Calculated properties

G0W0@ωB97X-D3(BJ)//ωB97X-D3(BJ) gives gaseous Hf(NH2)(NMe2) (name: amido(dimethylamido)hafnium) (remark: not checked against measurements) a binding energy of occupied level 1 (counted from the highest, with levels of like energy grouped) of 6.1 eV, a binding energy of occupied level 2 (counted from the highest, with levels of like energy grouped) of 8.7 eV, a binding energy of occupied level 3 (counted from the highest, with levels of like energy grouped) of 9.9 eV, a binding energy of occupied level 4 (counted from the highest, with levels of like energy grouped) of 11.4 eV, a binding energy of occupied level 5 (counted from the highest, with levels of like energy grouped) of 13.2 eV and a binding energy of occupied level 6 (counted from the highest, with levels of like energy grouped) of 14.0 eV.
HSE06 predicts that Be on Ga's site next to a vacancy of As in zinc-blende GaAs (F-43m) (charge -1, spin 1/2, about Cs symmetry, nucleus: As with 4 Ga at 2.45 to 2.49 Å, 2.49 Å from the atom with the most spin) (remark: this charge is never the stable one; the isotropic part lacks core polarization; in a test radical the isotropic part was over 25% off the all-electron value) has an isotropic ⁷⁵As hyperfine coupling a of 127 MHz and an axial ⁷⁵As hyperfine coupling b (A∥ = a + 2b) of 16.1 MHz.
PBEsol on HSE06 geometries predicts that the complex formed by vanadium replacing Si and Ge replacing Si in 4H-silicon carbide (P63mc) (4H polytype, charge 0, spin 1/2, on the hexagonal site of Si and the quasi-cubic site of Si, about Cs symmetry, nucleus: V with 4 C at 1.95 to 1.98 Å, part of the defect and with the most spin) has a net spin on the atom (in its Voronoi cell) of 0.902 electrons.
ωB97M-V/SMD//B3LYP-D4 predicts that the aqueous cleavage of the Si-Si bond of SiF2-Si on an edge of a ten-atom cage cut from silicon and capped with H, as on a (100) face (a cluster model of silicon) by acid hydrolysis with H3O⁺ (3 further explicit waters, etchant at 1 mol/L, associative path) (remark: this method missed its lab check; probably too high, as the hydronium must stay beside the bond) has an electronic energy of the product complex relative to the separated reactants of -110.1 kJ/mol.
r2SCAN + harmonic transition-state theory predicts that Br migration by the interstitial mechanism in VSi2 (P6222) (at rest Br takes a site of Si and pushes that atom out, in the fastest direction, within the (001) plane, under 1 bar of Br2, as if the solution stayed dilute and no compound formed) (remark: not checked against measurements; the lowest interstitial has a host atom off its site, which may take a high barrier to reach; in the undisturbed crystal it would dissolve less, bind to vacancies much more strongly and perhaps move faster; the small cell strains the saddle, raising its energy) has a log10 of the permeability in atoms/(m s) (100 °C) of -115.3, a log10 of the permeability in atoms/(m s) (400 °C) of -56.5 and a log10 of the permeability in atoms/(m s) (800 °C) of -29.1.
r2SCAN+rVV10 gives the reaction O-AlMe2* + tBuOH → O-AlMe(OtBu)* + CH4 (co-reactant's ligand exchange; following O-H* + AlMe3 → O-AlMe2* + CH4; the grafted Al is bonded to one O and one OH of the surface) on α-cristobalite SiO2(101) with 4.9 single silanols per nm² (1.63 nm² cell) a highest occupied level of the slab (after the step, with any gaseous product gone, relative to vacuum) of -7.32 eV, a lowest unoccupied level of the slab (after the step, with any gaseous product gone, relative to vacuum) of -1.08 eV and a change in the cell's outward dipole (after the step, with any gaseous product gone, from the surface before the step) of 0.65 e Å.
rev-vdW-DF2//r2SCAN+rVV10 gives O2 adsorbed on monolayer MoSe2 (freestanding) (coverage 0.66 per nm², intact) (remark: not checked against measurements; at best metastable, as a reacted form is lower in r2SCAN+rVV10) an adsorption energy (negative if bound) of -0.09 eV.
ωB97X-D3(BJ) predicts that the transition state of the gas-phase reaction Al(CH3CH(CH3)O)(CH3)2 + SiCl(OSiH3)3 → Al(CH3CH(CH3)O)(CH3)Cl + Si(CH3)(OSiH3)3 (singlet path; second reactant: a molecular model of a chloride; surface modeled: silica) (remark: another of the model's groups binds in the highest saddle, which may lie too low) has a magnitude of the imaginary frequency of 61 cm-1, a Al-O distance (additional bond between the two reactants) of 1.83 Å, a Al-O Mayer bond order (additional bond between the two reactants) of 0.67 and a total Hirshfeld charge on the first reactant's atoms of 0.22 e.
ωB97M-V/C-PCM//B3LYP-D4 with no outer waters predicts that the solution-phase step [Mn(C3H4N2)(H2O)5]²⁺ + C3H4N2 → [Mn(C3H4N2)2(H2O)5]²⁺ (solvent: water) (ligand, in any protonation state: pyrazole) (remark: the same calculation in ωB97M-V/SMD missed its lab check) has a log10 of the binding constant at 25 °C of -2.4.
r2SCAN+rVV10 gives a c-ZrO2 (111) slab in vacuum (Fm-3m, 5 cation layers) (at +3% biaxial strain, bare, held to its symmetry) (remark: not checked against measurements; keeps its phase only while its symmetry is held) a mean bond length in cation layer 1 (counted from the surface, mean of both faces) of 2.218 Å, a mean bond length in cation layer 2 (counted from the surface, mean of both faces) of 2.209 Å and a mean bond length in cation layer 3 (counted from the surface, mean of both faces) of 2.218 Å.
r2SCAN+rVV10 on r2SCAN geometries predicts that one impact of a neutral 50 eV Ar atom on pristine MgO(100) (incident along the normal, aimed at a point 0.1 Å from the highest atom, which is O, on a line that passes 0.09 Å from O at the top and 0.10 Å from Mg 2.1 Å below the top, slab at 0 K, at the moment of the greatest force on the projectile) (remark: not checked against measurements; one trajectory, not a mean) has a potential energy (relative to the slab at rest and the projectile far away) of 17.60 eV.
binary-encounter-Bethe (BEB) theory on G0W0 levels//ωB97X-D3(BJ) gives gaseous AsCl2(OiPr) (name: dichloro(isopropoxy)arsine) (remark: not checked against measurements) a total electron-impact ionization cross section at 12 eV of 0.334 Å², a total electron-impact ionization cross section at 15 eV of 2.56 Å², a total electron-impact ionization cross section at 20 eV of 7.32 Å², a total electron-impact ionization cross section at 30 eV of 14.1 Å², a total electron-impact ionization cross section at 50 eV of 19.6 Å² and a total electron-impact ionization cross section at 70 eV of 20.6 Å².
HSE06 predicts that a V_{O}-Ge_{Y} pair in cubic yttrium oxide (Ia-3) (charge -2, spin 1/2, on the Y site with 6 O at a mean 2.28 Å, about C1 symmetry, nucleus: O with 1 Ge at 1.93 Å and 3 Y at 2.23 to 2.34 Å, 1.93 Å from the atom with the most spin) has a net p spin on the atom (in its PAW sphere) of 0.031 electrons.
PBE0-D3(BJ)//ωB97X-D3(BJ) predicts that the pre-reaction complex of the gas-phase protolysis MoO2(OH)Br + H2O → MoO2(OH)2 + HBr (singlet) (remark: not checked against measurements) has an enthalpy at 298 K relative to the separated reactants of -35.7 kJ/mol.
r2SCAN-D4//ωB97X-D3(BJ) gives the protonolysis reaction SiH2I2(g) + HBr(g) → SiH2BrI(g) + HI(g) a reaction enthalpy at 298 K of -9.7 kJ/mol.
rev-vdW-DF2 predicts that O adatom on Ru(10-15) with a preadsorbed N,N′-dimethylacetamidinate coverage of 2.4 nm⁻² (1.69 nm² cell, Me-amd: N,N'-dimethylacetamidinate) (remark: this method missed its lab check on clean surfaces; the clean surface's cell may differ in width) has a change in adsorption energy from the clean surface (positive if weaker) of 0.23 eV.
ωB97M-V//r2SCAN+rVV10 gives NF3 adsorbed on the hydroxylated bixbyite In2O3 (111) surface (3.4 bridging OH nm⁻²) (coverage 0.56 per nm², reacted: split into NO (with O from the surface, on O) and 3 × F (on In), 3 F-N bonds opened) (remark: not checked against measurements; other products may be lower) a reactive adsorption energy from the gas (negative if exothermic) of -5.54 eV.
transition-state theory on PBEsol with r2SCAN+rVV10's prefactor predicts that a lone Ag adatom at a step of Au(100) whose edge runs along a close-packed row (remark: the same calculation in r2SCAN+rVV10 missed its lab check on barriers) has a rate per path of hopping along the step's foot (25 °C) of 740000 s⁻¹, a rate per path of hopping along the step's foot (100 °C) of 1.6e+07 s⁻¹, a rate per path of hopping along the step's foot (250 °C) of 5.1e+08 s⁻¹ and a rate per path of hopping along the step's foot (400 °C) of 3.5e+09 s⁻¹.
ωB97X-D3(BJ) predicts that the reactant complex of the gas-phase reaction MoCp2 + Si(NH2)(OSiH3)3 → MoH(NHSi(OSiH3)3)Cp2 (triplet; second reactant: a molecular model of an amino group on oxide; surface modeled: silicon oxynitride) has an entropy at 298 K and 1 bar relative to the separated reactants of -179.0 J/(mol K), a total Hirshfeld charge on the first reactant's atoms of 0.06 e and a net spin population on the first reactant's atoms of 1.97.
HSE06 gives a F_{O}-F_{O} pair in polar orthorhombic hafnium oxide (Pca21) (charge -1, spin 1/2, on the O site with 3 Hf at a mean 2.10 Å and the O site with 4 Hf at a mean 2.18 Å, about C1 symmetry, nucleus: Hf with 7 O at 2.03 to 2.27 Å, 5.87 Å from the atom with the most spin) (remark: hardly checked against measurements for such a metal; this charge is never the stable one; the electron may be partly the host's own; the orbital term is left out, and may be large; the isotropic part lacks core polarization) an isotropic ¹⁷⁷Hf hyperfine coupling a of 8.98 MHz and an axial ¹⁷⁷Hf hyperfine coupling b (A∥ = a + 2b) of 0.33 MHz.
r2SCAN gives a Si dangling bond (backed by two N and one O) with added NH2 near the interface of Si2N2O on Si(001) (3.4 Å into the amorphous Si2N2O from interface 2) (remark: one site in one model; the passivant also bonds to other atoms; this method missed its lab check) a N-H bond length (charge state 0) of 1.026 Å, a harmonic N-H stretch wavenumber (charge state 0) of 3341 cm-1, an anharmonic N-H stretch wavenumber (charge state 0) of 3170 cm-1, a harmonic N-D stretch wavenumber (charge state 0) of 2441 cm-1 and an anharmonic N-D stretch wavenumber (charge state 0) of 2350 cm-1.
ωB97M-V//r2SCAN+rVV10 gives the reaction Pb* + 2 F* + 2 HI(g) → Pb vacancy + PbI2(g) + 2 HF(g) at a top Pb atom (originally bonded to 7 F) on (111) surface of β-PbF2 (1.35 nm² cell) (remark: r2SCAN+rVV10 missed its lab check on which materials etch; may include a rearrangement of the surface; the vacancy's form may be peculiar to r2SCAN+rVV10) an overall reaction energy per atom removed of 1.54 eV.
r2SCAN+rVV10//rev-vdW-DF2 predicts that AlH(CH3)2* → AlH(CH3)* + CH3* on Al/Sc-terminated Al3Sc(111) with 10.3 Sc/nm² preadsorbed (1.16 nm² cell) (remark: the same calculation in rev-vdW-DF2 missed its lab check on clean surfaces' barriers; the program warned about an electronic state; the clean surface's value is doubtful; further bonds break past the saddle) has an energy of the transition state less that on the clean surface, both relative to the gas of -1.35 eV.
transition-state theory on r2SCAN+rVV10 with PBEsol's prefactor gives a single adatom of Sn at a step of type A (square microfacet) on Hf(0001) (remark: this method missed its lab check on barriers; the slab's magnetism may be an artefact) a rate per path of hopping on the terrace (25 °C) of 5.5e+08 s⁻¹, a rate per path of hopping on the terrace (100 °C) of 2.8e+09 s⁻¹, a rate per path of hopping on the terrace (250 °C) of 1.7e+10 s⁻¹ and a rate per path of hopping on the terrace (400 °C) of 4.8e+10 s⁻¹.
binary-encounter-Bethe (BEB) theory on G0W0 levels//ωB97X-D3(BJ) gives gaseous PFCl (name: chlorofluorophosphorus) (remark: not checked against measurements) a total electron-impact ionization cross section at 10 eV of 0.0875 Å², a total electron-impact ionization cross section at 12 eV of 0.275 Å², a total electron-impact ionization cross section at 15 eV of 1.05 Å², a total electron-impact ionization cross section at 20 eV of 2.64 Å², a total electron-impact ionization cross section at 30 eV of 5.05 Å² and a total electron-impact ionization cross section at 50 eV of 7.08 Å².
rev-vdW-DF2 gives the reaction chd* → cyclo[CH2CHCHCHCHCH]* + H* on Ir(111) precovered with 3.1 acac per nm² (1.61 nm² cell, acac: acetylacetonate, chd: 1,3-cyclohexadiene) (remark: this method missed its lab check on clean surfaces' barriers; the layer has a lower arrangement that the search missed; the layer rearranges into a higher form than its reference, and a lower one may exist; the search may have missed a lower arrangement of the layer; it binds differently on the clean surface; the clean surface's cell may differ in width) an energy of the transition state less that on the clean surface, both relative to the gas of 2.57 eV.
r2SCAN+rVV10 gives the band of the in-plane vibration of H bonded to three Mo (mixed with the up-and-down vibration of H bonded to three Mo; 2 modes per cell) at the reacting site after the step OMe* → H2C=O* + H* (earlier: OMe is adsorbed alone) on clean (110) surface of molybdenum (1.1 nm² cell) (remark: not checked against measurements; the product may have lower forms) an infrared intensity (per cell, field normal to the surface) of 0.4 km/mol.
LAK on r2SCAN geometries gives an In atom (bonded to 4 O and 1 H; to 4 O without the defect; 1.87 Å from the defect) at an O vacancy holding one H (charge -1; as H on metal; the missing O was bonded to 2 In and 1 Zn; nearest metals In at 1.7 Å, Zn at 1.8 Å, In at 2.6 Å, Zn at 2.8 Å and In at 3.0 Å) in amorphous indium zinc oxide with an atomic In:Zn ratio of 1:5 (remark: such values missed their lab check, which had only other elements; a learned potential made the glass; it may ionize in a larger cell; metals trap two of the electrons, and in HSE06 such forms are almost never as stable as charge +1) a quadrupole coupling C_Q of ¹¹⁵In of 183 MHz.
HSE06 on r2SCAN geometries predicts that a Ga atom (bonded to 4 O; 3.21 Å from the defect) at an O vacancy holding one H (charge -1; as H on metal; the missing O was bonded to 1 In, 1 Ga and 1 Zn; nearest metals Ga at 1.6 Å, Zn at 1.7 Å, In at 2.5 Å, Zn at 3.2 Å and Ga at 3.2 Å) in amorphous oxide with a metal composition of In:Ga:Zn = 1:2:1 (remark: such values missed their lab check; a learned potential made the glass; metals trap two of the electrons, and in HSE06 such forms are almost never as stable as charge +1) has a quadrupole coupling C_Q of ⁷¹Ga of 9.2 MHz.
HSE06 predicts that a Li_{Ga}-Fe_{Ga} pair in hexagonal gallium nitride (charge +1, spin 3, about Cs symmetry, nucleus: N with 1 Fe at 1.84 Å, 2 Ga at 1.96 Å and 1 Li at 2.04 Å, 1.84 Å from the atom with the most spin) (remark: may be spin-contaminated) has a net p spin on the atom (in its PAW sphere) of -0.172 electrons.
r2SCAN-D4//ωB97X-D3(BJ) predicts that the reactant complex of the gas-phase abstraction RuF5 + CH3 → RuF4 + CH3F (quintet) (remark: not checked against measurements) has an enthalpy at 298 K relative to the separated reactants of -95.9 kJ/mol.
r2SCAN predicts that Ti substituting for Cu at the coincidence interface of Al-terminated θ-CuAl2(001) with Ti(0001) (one solute atom per 1.08 nm², matched at 3:15 surface cells, rotated by 15°, Ti strained by 0.1% and -3.6%) (remark: not checked against measurements; an idealized interface, with no sites tried inside the Ti; the partner has distorted; the host has moments that may be an artifact; the interface was relaxed in a higher electronic state; may depend strongly on the coverage; the conductor would break within itself first; the fracture surfaces are metastable) has a free-surface segregation energy from a substitutional site in bulk CuAl2 (negative if bound) (solute on the CuAl2 fracture surface) of -0.40 eV.